S2Se4W3 (space group #187), substitutional Sm impurity at the W site (Sm_W), site 1a at 0 0 0, in the growth that favours it most by r²SCAN+rVV10 with HSE06 band edges (remark: further charges may be stable; The perfect crystal gains by a distortion that a defect or a carrier set off in another calculation, so it is probably unstable at 0 K, and these numbers are for the undistorted form) → formation energy with Fermi level at valence band top (charge 0) 4.00 eV, formation energy with Fermi level at valence band top (charge -1) 4.11 eV